Simulation summary

We ran r2SCAN on HfZr<sub>2</sub>C<sub>2</sub> (hafnium zirconium carbide) [No. 15] and found that its bulk modulus is 170 GPa.